Calculated properties

Ti2In in Cmcm
functional: GGA-PBEsol
calculated electronic band gap: 0.0 eV

Nb₄AlB in P4/mcc
functional: HSE12
calculated electronic band gap: 0.0 eV